Calculated properties

NbHf₂C₃ in I4/mmm was studied in PBEsol, where its bulk modulus K equals 277 GPa.
A v_Mg⁰ center (next to 12 Mg) in NiZrMg₁₄ in P6̄m2 (32-atom cell, from the pure elements) was studied in HSE06 (remark: doubtful: it includes the strain energy of another functional's geometry), where its formation enthalpy equals 0.7 eV.
Within MVS, Al₃MoTi₂Sc₂ in F222 (remark: doubtful: the average over energy may be far from the value at the Fermi level itself, and can even change the other way) is found to have a near-Fermi-level density of states (DOS, window half-width ≈ 0.4 eV) of 0.446 states/eV per atom.
TlRb₂P in Amm2 was studied in vdW-DF3-opt1, where its volume per atom equals 36 Å³ per atom.
A Zn_Ga center (site 1 of 2) in Al₃Ga₂P₃Sb₂ in Cm (1 in 6) was studied in LDA (remark: doubtful: it includes the strain energy of another functional's geometry), where its substitution energy equals 0.6 eV.
The (110) surface of Ti3FeRh2 in P4/mmm (4.1 Å film) was studied in HSE06 (remark: doubtful: it includes the strain energy of another functional's geometry), where its specific surface energy equals 2.3 J/m².
Within r²SCAN+rVV10, an Al₆Pd₅(110) slab in C2/m (11.0 Å film) (remark: doubtful: it includes the strain energy of another functional's geometry) is found to have a specific surface energy of 1.9 J/m².
Within rVV10, a two-dimensional crystal of SnTeS₄ in C2/m (3 layers) is found to have an IP of 6.1 eV.
RuFeK₂S₆ in R3m was studied in PBEsol, where its G_H equals 15.37 GPa, its E_VRH equals 39.94 GPa, its largest normal-mode wavenumber at the simulation cell's Brillouin-zone center equals 418.6 1/cm, its E_mix (ref. KRuS₃ and KFeS₃, both R3̄m) equals 1.314 meV atom⁻¹, its Poisson's ratio (Hill) equals 0.299 and its polycrystalline longitudinal sound velocity equals 4.027 km s⁻¹.
A F_O center (site 3 of 3) in ScLi₃B₂O₆ in P2₁/c (1 in 24) was studied in PBEsol, where its total magnetization of the cell equals 0.943 μB and its maximum local spin moment equals 0.201 μB.
Within HSE06, a v_Zn⁰ center in Zn₂AuLa₈ in P1̄ (33-atom cell, from the pure elements) (remark: doubtful: it includes the strain energy of another functional's geometry) is found to have a formation enthalpy of 1.2 eV.
Within r2SCAN, Rh₄Nb₄As₃P in Pm is found to have a transverse sound velocity v_t of the polycrystalline aggregate of 2.839 km s⁻¹ and a θ_D^el of 383.9 K.